First-principles data

| Crystal | Space group | System | Method | Calculated max. energy gap near E_F [eV] | Calculated energy gap between occupied and unoccupied states [eV] |
|---|---|---|---|---|---|
| MgCdHg3Te5 | Cm | As substituting for Te (next to 3 Cd and 1 Hg), 1 in 15 | HSE06 hybrid DFT | 0.487 | 0.000 |